DFT results

Ag2Au2Zn7 in Imm2
functional: r²SCAN
energy width ΔE of the hyperbolic window: 0.00 eV
mean ε2 over 800–2500 nm (interband only, no Drude term): 39

BaSr2WN4 in Pbca
functional: r²SCAN
W–N nearest-neighbor distance: 1.87 angstrom
Sr–N nearest-neighbor distance: 2.53 angstrom
Ba–N nearest-neighbor distance: 2.73 angstrom